Simulation summary

We ran the study of adsorption in BEEF-vdW (on RPBE's structures) on the monoclinic Pt₄Ag₃Au₅(0 0 1) surface [Cm] and found that its spread of the adsorption energy of OH over BEEF-vdW's ensemble is 0.18 eV, its spread of the adsorption energy of OOH over BEEF-vdW's ensemble is 0.31 eV and its spread of the adsorption energy of OH less that of OOH over BEEF-vdW's ensemble is 0.19 eV.

When the trigonal Pt₅Te₈(0001) surface [P-3m1] (slab: large) is calculated with the study of adsorption in BEEF-vdW (on RPBE's structures), the spread of the adsorption energy of OH over BEEF-vdW's ensemble is 0.11 eV, the spread of the adsorption energy of OOH over BEEF-vdW's ensemble is 0.24 eV and the spread of the adsorption energy of OH less that of OOH over BEEF-vdW's ensemble is 0.16 eV.